| Compound | Space group | Case | Method | Remark | Result | experiment |
|---|---|---|---|---|---|---|
| trigonal ordered Si0.5Ge0.5 | No. 164 | biaxially strained by -1.2% in the (0001) plane | PBEsol | - | calculated HOMO-LUMO gap 0.058 eV | - |
| MoRuN2 | Pnnm | (100) surface, 9.9 Å film | PBE | - | mean density of states in a window of roughly ±0.2 eV centred on EF 0.660 states/eV per atom | - |
| Nb2CSb MAX phase | - | - | PBEsol | - | mean density of states in a window of roughly ±0.2 eV centred on EF 0.558 states/eV per atom | - |
| rhombohedral GaAlIn2S6 | No. 146 | - | PBE | - | me* 0.09 mₑ | - |
| trigonal CuAgCo | No. 156 | - | r²SCAN | not the ground state | mean density of states in a window of roughly ±0.4 eV centred on EF 0.579 states/eV per atom; spin polarisation in the vicinity of the Fermi level -54.89 %; maximum local spin moment 1.999 Bohr magnetons | - |
| monoclinic In3PAsSb | No. 8 | (0 1 0) facet, film thickness 8.7 Å | PBEsol | - | ionization potential (IP) 4.9 eV | - |
| monoclinic YCI | No. 12 | sheet, 2-layer | LDA | - | work function Φ 4.6 eV | - |
| monoclinic CdZnBeTe3 | No. 9 | - | PBE | doubtful: it includes the strain energy of another functional's geometry | heat of formation -0.4 eV per atom | - |
| YPb3 | Pm-3m | (111) surface, 8.5 Å film | LDA | doubtful | mean density of states in a window of roughly ±0.2 eV centred on EF 0.451 states/eV per atom | - |
| monoclinic MoWS3Se | No. 6 | - | PBE+D3(BJ) | - | cell length a 5.515 Å; lattice parameter b 3.185 Å; c-axis lattice parameter 6.388 Å; mass per unit volume 7.028 g/cm³; mean distance to the closest neighbouring atom 2.423 Å; β angle of the conventional unit cell 106.6 deg | - |
| orthorhombic SnMnCu2 | No. 40 | (1 0 0) facet, film thickness 6.4 Å | MACE-MPA-0 (machine-learned potential) | not the ground state | surface energy per unit area 0.9 J m-2 | - |
| monoclinic AlGaIn2N4 | No. 6 | - | PET-OMAD-S (machine-learned potential) | - | maximum zone-centre vibrational frequency of the computational cell 677.3 cm-1; ΔH_mix relative to Ga3AlN4 (Pm) and In3AlN4 (Pm) -2.480 meV atom⁻¹ | - |
| InGaAlAs3 | P3m1 | (11-20) surface, 8.2 Å film | PET-OMat-S (machine-learned potential) | - | surface energy per unit area 0.5 J m-2 | - |
| B31 NiSi | - | (0 0 1) facet, film thickness 11.0 Å | PBEsol | - | mean distance to the closest neighbouring atom 2.258 Å; vertical distance between the film's topmost and bottommost nuclei 9.565 Å; shortest interatomic distance 2.222 Å | - |
| rhombohedral GeSb2Te4 | No. 160 | - | r²SCAN+rVV10 | - | calculated band-gap energy 0.3 eV | - |
| tetragonal ZnS | No. 136 | (0 0 1) facet, film thickness 7.6 Å | r²SCAN | - | calculated direct band gap 3.138 eV | bulk ZnS (sphalerite, F-43m): band gap = 3.6 eV |
| Li4Ag2InBi | R3m | - | PBEsol | - | cell length a 4.644 Å; c-axis lattice parameter 23.08 Å; mass per unit volume 6.558 g/cm³; mean distance to the closest neighbouring atom 2.807 Å; shortest interatomic distance 2.773 Å | - |
| In2S3 | R-3c | (10-11) surface, 11.0 Å film | HSE06@PBE | - | calculated direct band gap 1.927 eV | bulk In2S3 (β, tetragonal, spinel type, I41/amd): smallest direct gap = 2.03 eV |
| monoclinic Ge4Si3C | No. 6 | antimony substituting for germanium (SbGe) (site 2 of 4), x_Sb = 12.5% | PBE | - | cell length a 6.664 Å; lattice parameter b 3.854 Å; c-axis lattice parameter 6.593 Å; mean dopant–neighbour distance over the 4 closest atoms 2.610 Å; volumetric strain based on volume per atom 3.487 % | - |
| monoclinic ZrO2 | P21/c | (001) surface, 5.3 Å film | LDA | doubtful: it includes the strain energy of another functional's geometry | surface energy per unit area 1.6 J m-2 | ZrO2 (monoclinic, P21/c): mean surface energy = 3.4 J/m² (surface enthalpy, anhydrous surface, averaged over facets, calorimetry on nanoparticles) |
| trigonal VTaC | No. 156 | chlorine substituting for carbon (Cl_C), substitution level 1/9 | PBE | - | cell length a 3.060 Å; c-axis lattice parameter 4.747 Å; mean dopant–neighbour distance over the 6 closest atoms 2.302 Å; volumetric strain based on volume per atom 2.636 % | - |
| AlB2-type HfB2 | - | - | PBEsol | - | mean density of states in a window of roughly ±0.4 eV centred on EF 0.088 states/eV per atom; isotropically averaged Drude plasma energy 4.760 eV; in-plane Drude plasma frequency 4.835 eV; intraband plasma frequency ωp (E ∥ c) 4.606 eV; ρ × λ (directional average) 21.50 10⁻¹⁶ Ω m²; ρλ perpendicular to the c-axis 20.85 10⁻¹⁶ Ω m² | - |
| orthorhombic VOCl | No. 59 | sheet, 1 monolayer | LDA+U | - | maximum local spin moment 1.853 Bohr magnetons | - |
| LaNiBN | P4/nmm | (001) surface, 14.9 Å film | RPBE | doubtful: it includes the strain energy of another functional's geometry | surface energy per unit area 0.6 J m-2 | - |